First-principles data

We ran HSE06 at r²SCAN's lattice on the fluorine–boron complex (F_O–B_Mg) in periclase (MgO) (q = 0, point group Cs) and found that its average B–O bond length over 2 bonds to the defect B is 1.452 Å and its smallest bond length r(F–Mg) at the defect centre is 1.855 Å.